Computed values

At the r²SCAN+D3(BJ)-ATM level, ZnCd3S4 (space group #186) shows a ΔH_mix relative to CdS (P63mc) and ZnS (P63mc) of 6.914 meV/atom.

At the PET-OMat-S (machine-learned potential) level, ZnCdS2 (space group #26) shows a ΔH_mix relative to CdS (P63mc) and ZnS (P63mc) of 11.89 meV/atom.